Computed values

1. NaInSb (P1), Te substituting for Sb (8-fold site), 1 in 12: r2SCAN+SOC (remark: doubtful: it includes the strain energy of another functional's geometry) substitution energy -0.31 eV
2. alpha-Zn3P2, titanium-on-zinc substitution (Ti_Zn) (site 1 of 3), substituted fraction x = 1/24: SCAN+rVV10 (remark: doubtful: it includes the strain energy of another functional's geometry) substitution energy -0.24 eV